Computed values

When AgCuIn₂Bi₂ in F222 is calculated with PET-MAD-S 1.6 (machine-learned potential), the K_0 is 59 GPa.
We ran SevenNet-0 (machine-learned potential) on Mg₃InO in Pm3̄m and found that its Hill-averaged Poisson ratio is 0.220, its aggregate compressional wave velocity V_P is 4.748 km s⁻¹, its polycrystalline transverse sound velocity is 2.844 km s⁻¹ and its Debye temperature (elastic) is 366.2 K.
When the (100) surface of Sc2MoGa5 in I4mm (12.3 Å film) is calculated with r2SCAN, the density of electronic states g(E) within roughly 0.2 eV on either side of the Fermi level is 0.505 states/eV per atom.
When WRh2 in I41/amd is calculated with BEEF-vdW (remark: doubtful: it includes the strain energy of another functional's geometry), the heat of formation is -0.15 eV per atom.
When a neutral Cd vacancy (V_Cd) in CdPd₃O₄ in Pm3̄n (32-atom cell, from the pure elements) is calculated with PET-OMat-S (machine-learned potential), the formation energy E_f is 1.09 eV.
When a thin film exposing the (101̄0) face of Y₃PtIn₃Sn₂ (about 13 Å thick (on the ordered crystal's own axes), with Ge for the outermost Sn) is calculated with HSE06, the density of electronic states g(E) within roughly 0.2 eV on either side of the Fermi level is 0.272 states/eV per atom.
We ran r2SCAN on a Ti-on-Au substitution (Ti_Au) in blue gold (AuIn₂) (1 in 8) and found that its lattice parameter a is 6.580 Å, its mean distance between the dopant and its 8 nearest neighbours is 2.833 Å and its relative change in volume per atom is 0.295 %.
We ran r2SCAN on Ti₄Rh₄As₃P in P4̄3m and found that its harmonic mean of the directional hole effective masses is 0.546 m₀, its Hill-averaged shear modulus G_H is 62.49 GPa, its E_Hill is 167.4 GPa, its mixing energy relative to TiRhAs and TiRhP in the F4̄3m structure is 3.399 meV/atom, its Hill-averaged Poisson ratio is 0.340 and its aggregate compressional wave velocity V_P is 5.977 km s⁻¹.
When a neutral Ni vacancy (site 1 of 4) in ScNi8Au3 in R3m (36-atom cell, from the pure elements) is calculated with r2SCAN (remark: doubtful: it includes the strain energy of another functional's geometry), the formation energy E_f is -0.03 eV.
We ran LDA on a (001) slab of weissbergite (TlSbS₂) in P1̄ (11.2 Å film) and found that its electron affinity χ is 3.82 eV.
When the (101) surface of Ta5Mo4Ni in P4/mmm (9.4 Å film) is calculated with PBEsol, the density of electronic states g(E) within roughly 0.2 eV on either side of the Fermi level is 1.018 states/eV per atom.
We ran r2SCAN on Ga2AlN2P in Imm2 and found that its harmonic mean of the directional hole effective masses is 0.441 m₀.
We ran r2SCAN on V substituting for Ti (site 2 of 3) in Ti5Pd in Cmmm (1 in 20) and found that its density of electronic states g(E) within roughly 0.4 eV on either side of the Fermi level is 1.292 states/eV per atom.
We ran r2SCAN on a (100) film of BaRuZnP (about 8 Å thick (on the ordered crystal's own axes), with Fe for the outermost Ru) and found that its density of electronic states g(E) within roughly 0.2 eV on either side of the Fermi level is 0.467 states/eV per atom, its degree of spin polarisation around E_F is -15.39 % and its maximum atom-resolved spin moment is 2.128 Bohr magnetons.
We ran PBEsol on neutral antisite Mg on the Ba sublattice (Mg_Ba) (13-fold site) in Ba₄MgIn in P4/mmm (24-atom cell, from the pure elements) and found that its formation energy E_f is 0.65 eV.
We ran optB88-vdW on a K-on-Ba substitution (K_Ba) in Ba₂SrTi₃O₉ in Cm (1 in 4) (remark: doubtful: it includes the strain energy of another functional's geometry) and found that its substitution energy E_sub is 4.34 eV.
We ran HSE06 on MgLaCu2 in P63/mmc and found that its density of electronic states g(E) within roughly 0.2 eV on either side of the Fermi level is 0.617 states/eV per atom.
When a neutral Ir-on-Zn antisite in Sc3Ir2Zn in P4/mmm (24-atom cell) is calculated with r2SCAN, the mean radial shift ⟨Δr⟩ of the defect's first neighbours (negative if inward) is -0.017 Å and the maximum displacement of a host atom from its unrelaxed position is 0.029 Å.
We ran r2SCAN on Ba₄HfSn₂RuO₁₂ in R3̄m and found that its mean atomic volume is 14.9 Å³/atom.
We ran r2SCAN on Li₄SrBi₂ in R3̄m and found that its electron effective mass is 0.35 m₀.
When In₂PSb (100) in C2 (17.5 Å film) is calculated with HSEsol (remark: doubtful: the k-mesh, or the interpolation on it, may be too coarse), the calculated minimum direct band gap is 1.167 eV.
When a neutral P-on-Ga antisite (site 7 of 8) in Ga8PAs6Sb in Pm (32-atom cell) is calculated with r2SCAN, the calculated occupied-unoccupied gap is 0.000 eV.
We ran vdW-DF3-opt1 on Au and found that its density of electronic states g(E) within roughly 0.4 eV on either side of the Fermi level is 0.290 states/eV per atom.
When MnAuZn₂ (100) in I4̄m2 (6.0 Å film) is calculated with PET-OMat-S (machine-learned potential), the surface energy per unit area is 1.08 J m⁻².
We ran HSE12 on SnGe₄Se₂Te₃ in R3m and found that its calculated minimum direct band gap is 0.675 eV and its harmonic mean of the directional hole effective masses is 0.407 m₀.
We ran PET-OMat-S (machine-learned potential) on Co substituting for Cr in MoCr2 in Fd-3m (1 in 16) and found that its substitution energy E_sub is -0.19 eV.
When Au₃InAl (010) in P2₁/m (8.5 Å film) is calculated with PBEsol, the electron work function is 4.58 eV.
We ran PBEsol+D3 on P substituting for O in Sr2Bi2O2S3 in C2/m (1 in 6) and found that its total magnetic moment per cell is 1 Bohr magnetons and its maximum atom-resolved spin moment is 0.613 Bohr magnetons.
We ran HSE06 on a neutral Al vacancy (V_Al) (site 2 of 6) in TaNb₃Al₁₂ in P2/m (32-atom cell, from the pure elements) (remark: doubtful: it includes the strain energy of another functional's geometry) and found that its formation energy E_f is 3.23 eV.
We ran r2SCAN on a neutral Cd vacancy (site 4 of 5) in Cd5ZnSTe5 in P3m1 (36-atom cell) (remark: doubtful: the moment doesn't fit the electron count, so bands are partly filled on this k-mesh) and found that its total magnetic moment per cell is 0.720 Bohr magnetons and its maximum atom-resolved spin moment is 0.070 Bohr magnetons.
We ran HSE06 on B₄CO₄ (110) in I4̄ (16.1 Å film) and found that its calculated energy gap is 5.72 eV.
We ran AM05 on BaCu₂Se₂ (001) in Pnma (21.3 Å film) and found that its electron affinity χ is 1.63 eV.